Simulation summary

compound & system & method & remark & result \\
\hline
ZB AlN containing 8.33% calcium and 8.33% tin (cation basis) & zero pressure, one Al40Ca4Sn4N48 SQS & DFT-LDA & not checked against measurements & lattice constant a 4.452 Å \\
(Al_Mg)_1(N_O)_1 in rock-salt MgO, 16-f.u. cell & lowest-energy config. found, stress = 0, SG I4mm, pseudocubic a ≤ b ≤ c & r2SCAN+rVV10 & not checked against measurements & lattice constant a 4.180 Å; lattice constant b 4.184 Å; lattice constant c 4.184 Å; volume per formula unit 18.30 Å³ \\
Pca2₁ HfO2 with 6.25% Al on cation sites and 3.12% H on anion sites & zero pressure, one Hf30Al2O62H2 SQS & HSE & not checked against measurements & lattice constant a 5.247 Å; lattice constant b 5.005 Å; lattice constant c 5.025 Å \\
zinc blende AlN with Ga on 12.5% of the cation sites and La on 12.5% of the cation sites & stress-free, one quasi-random Al36Ga6La6N48 cell & GGA-PBEsol & not checked against measurements & lattice constant a 4.530 Å \\
sodium- and yttrium-codoped wurtzite ZnO, with 16.7% and 16.7% of cation sites occupied, respectively & zero pressure, one Zn32Na8Y8O48 SQS & r2SCAN+rVV10 & not checked against measurements & lattice constant a 3.389 Å; lattice constant c 5.145 Å \\
perovskite NaTaO3 & (110) film at -2% biaxial strain, space group Pnma, pseudocubic axes a ≤ b & r2SCAN+rVV10 & not checked against measurements & lattice constant a 3.859 Å; lattice constant b 3.859 Å; lattice constant c 3.790 Å; volume per formula unit 56.41 Å³; mean bond angle at the anions that join octahedra 152.9 degrees; largest deviation of a cell angle from 90° 2.0 degrees \\
magnesium and molybdenum co-doped AlN, rocksalt phase, at 6.25% and 2.08% of the cation sites, respectively & zero pressure, one Al44Mg3MoN48 SQS & DFT-LDA & not checked against measurements & lattice constant a 4.035 Å \\
zinc blende GaN with Dy on 4.17% of the cation sites & stress-free, one quasi-random Ga46Dy2N48 cell & DFT-LDA & not checked against measurements & lattice constant a 4.487 Å \\